formula; functional; remark; result
Cu self-diffusion along the Σ13 (431)[-111] symmetric tilt grain boundary in fcc Cu; r²SCAN; this method missed its lab check; "activation energy for Cu vacancy migration along [-111] 0.95 eV; activation energy for Cu vacancy migration along [2-57] 0.95 eV; activation energy for Cu self-interstitial migration along [-111] 1.00 eV; activation energy for Cu self-interstitial migration along [2-57] 1.00 eV"
the gas-phase ion-pair formation e⁻ + ZnCl2(NMe3) → ZnCl2⁻ + NMe3⁺ + e⁻; B2GP-PLYP-D3(BJ)//ωB97X-D3(BJ); not checked against measurements; thermodynamic threshold (T = 0 K) 7.75 eV